Computed values

monoclinic MnFeNi (Cm, no. 8), under uniaxial strain of -1.5% in the [010] direction / PBE / density of states within about 0.4 eV of the Fermi level 1.351 states/eV per atom / largest spin moment on one atom 1.861 μB / energy relative to the unstrained cell 2.745 meV/atom / uniaxial stress, positive in tension -5.285 GPa
monoclinic Cs<sub>2</sub>Rb<sub>2</sub>NCl (Pm, no. 6) / r²SCAN+rVV10 (remark: doubtful) / density of states within about 0.4 eV of the Fermi level 0.226 states/eV per atom